First-principles data

Within HSE06 hybrid DFT, the complex formed by an oxygen-site vacancy and zirconium replacing hafnium in hafnium(IV) oxide (HfO2) (Pca21) (charge +1, spin 1/2, on the O site with 3 Hf at a mean 2.10 Å, about C1 symmetry, nucleus: O with 3 Hf at 2.13 to 2.27 Å and 1 Zr at 2.16 Å, 2.16 Å from the atom with the most spin) (remark: the electron may be partly the host's own) is found to have a ¹⁷O A-tensor eigenvalue of smallest magnitude of -11.4 MHz, a ¹⁷O principal hyperfine coupling constant (middle by magnitude) of -11.4 MHz, a principal component of A(¹⁷O) with the largest absolute value of -17.8 MHz and a core correction A1c to the ¹⁷O Fermi-contact hyperfine coupling of 1.44 MHz. Within HSE06 hybrid DFT, the complex formed by scandium replacing hafnium and scandium replacing hafnium in ordered Hf0.5Zr0.5O2 (Pc) (polar orthorhombic phase, Hf and Zr in alternate (001) planes, charge -1, spin 1/2, about C1 symmetry, nucleus: O with 1 Sc at 2.06 Å, 1 Zr at 2.11 Å and 1 Hf at 2.16 Å, 2.63 Å from the atom with the most spin) (remark: this charge is never the stable one) is found to have a ¹⁷O A-tensor eigenvalue of smallest magnitude of -1.69 MHz, a ¹⁷O principal hyperfine coupling constant (middle by magnitude) of -1.93 MHz, a principal component of A(¹⁷O) with the largest absolute value of -37.4 MHz and a core correction A1c to the ¹⁷O Fermi-contact hyperfine coupling of 9.98 MHz. Hf on Al's site next to Hf on Al's site in α-Al2O3 (R-3c) (charge +1, spin 1/2, about D3 symmetry, nucleus: O with 2 Al at 1.87 Å and 2 Hf at 2.15 Å, 2.15 Å from the atom with the most spin, mean of 3 alike) was studied in HSE06 hybrid DFT, where its ¹⁷O A-tensor eigenvalue of smallest magnitude equals -4.79 MHz, its ¹⁷O principal hyperfine coupling constant (middle by magnitude) equals -5.25 MHz, its principal component of A(¹⁷O) with the largest absolute value equals -21.0 MHz and its core correction A1c to the ¹⁷O Fermi-contact hyperfine coupling equals 3.00 MHz. Within HSE06 hybrid DFT, the complex formed by an oxygen self-interstitial and sulfur replacing oxygen in low quartz (silicon(IV) oxide) (charge -1, spin 1/2, about C1 symmetry, nucleus: O with 2 Si at 1.57 to 1.71 Å, 2.72 Å from the atom with the most spin) (remark: this charge is never the stable one) is found to have a ¹⁷O A-tensor eigenvalue of smallest magnitude of 2.11 MHz, a ¹⁷O principal hyperfine coupling constant (middle by magnitude) of 2.14 MHz, a principal component of A(¹⁷O) with the largest absolute value of -5.23 MHz and a core correction A1c to the ¹⁷O Fermi-contact hyperfine coupling of 1.72 MHz. Within HSE06 hybrid DFT, the complex formed by scandium replacing zirconium and nitrogen replacing oxygen in monoclinic zirconium(IV) oxide (charge -1, spin 1/2, on the O site with 4 Zr at a mean 2.21 Å, about C1 symmetry, nucleus: O with 3 Zr at 2.13 to 2.25 Å and 1 Sc at 2.20 Å, 2.75 Å from the atom with the most spin) (remark: this charge is never the stable one) is found to have a ¹⁷O A-tensor eigenvalue of smallest magnitude of -4.63 MHz, a ¹⁷O principal hyperfine coupling constant (middle by magnitude) of -4.75 MHz, a principal component of A(¹⁷O) with the largest absolute value of -19.7 MHz and a core correction A1c to the ¹⁷O Fermi-contact hyperfine coupling of 3.90 MHz.